Simulation summary

- interstitial-type H defect near the interface of an orthorhombic Hf0.5Zr0.5O2(100) layer on non-crystalline Al2O3, 0.2 Å into orthorhombic Hf0.5Zr0.5O2 from interface 2, bonded to 1 O in charge state +1 and to 1 Al in charge state -1: TASK (remark: one site in one model; a metastable level in HSE06; the H stays a proton, with its electrons on the stack's own atoms; its depth differs with its charge; the same calculation in HSE06 missed its lab check) ε(0/-1) − E_VBM (orthorhombic Hf0.5Zr0.5O2) 1.50 eV